Calculated properties

| Crystal | Symmetry | Case | Method | Remark | Enthalpy of formation [eV atom⁻¹] |
|---|---|---|---|---|---|
| NiAs-type ScTe | - | - | optPBE-vdW | - | -1.19 |
| Cr8InGa | P4/m, tetragonal | 1:1 superlattice | r2SCAN+rVV10 | not the ground state; doubtful: it includes the strain energy of another functional's geometry | 0.33 |
| AgLaPdPtAl2 | P2/c, monoclinic | 2:2 superlattice | N12 | - | -0.74 |
| Au3CuIn | P3m1, trigonal | - | r2SCAN | - | -0.03 |
| Sc2Zr3Ti3P4 | Pmn21, orthorhombic | 2:2 superlattice | PBEsol | - | -1.13 |
| SrMgCu2 | P4/mmm | - | SCAN+rVV10 | doubtful: it includes the strain energy of another functional's geometry | 0.02 |
| HfRuSi | P-6m2, hexagonal | - | HSE06 | - | -0.82 |
| Ni2CuAuSn8 | P4/mmm, tetragonal | 2:2 superlattice | PBEsol | - | -0.15 |
| Cs3Ag2I | P4/mmm, tetragonal | - | r2SCAN | - | -0.56 |
| Mo2AsP | Pmm2, orthorhombic | 2:2 superlattice | PBEsol | - | -0.51 |
| α-VIr | - | - | vdW-DF-cx | doubtful: it includes the strain energy of another functional's geometry | -0.54 |
| Cu2InAlS2TeSe | P1, triclinic | 2:2 superlattice | PET-MAD-S 1.6 (machine-learned potential) | - | -0.65 |